Computed values

Formula  Symmetry  Case  Functional  Band gap calculated with the PBEsol functional [eV]
LuZrCdTl5  P4/mmm  compare: mixture  PBEsol  0.00
AlZnSbTe  No. 160  compare: mixture  PBEsol  1.09